Computed values

| formula | space group | case | method | result |
|---|---|---|---|---|
| Be3P2 | Ia-3 | - | diffusion Monte Carlo on cohesion (with LDA's fixed nodes, against r2SCAN) | cohesive energy correction ΔE_coh from diffusion quantum Monte Carlo -0.31 eV atom⁻¹ |
| yttrium cobalt palladium antimonide Y4CoPd3Sb4 | P-43m | - | r2SCAN+rVV10 | G 50 GPa; tensile modulus 127 GPa |
| In2GeO2 | P-421m | - | r2SCAN meta-GGA | magnetic moment 0.00 Bohr magnetons per atom |
| YTiN2 | Pnma | - | r2SCAN meta-GGA | formation energy per atom -1.87 eV atom⁻¹ |
| Sc3VCr2CH | Fd-3m | - | r2SCAN meta-GGA | volume 15.0 Å3/atom |
| strontium yttrium antimonide Sr3YSb3 | P21/m | no spin | r2SCAN meta-GGA | volume 37.7 Å3/atom |
| FeTa3N6 | Cm | - | r2SCAN meta-GGA | computed band gap E_g 0.87 eV |
| MoNi2Cu | Pmmm | - | r2SCAN meta-GGA | mass density 9.60 g/cm3; ΔE vs. competing phases 79 meV atom⁻¹; atomization energy per atom 4.66 eV atom⁻¹; total DOS at the Fermi energy 0.66 per eV per atom |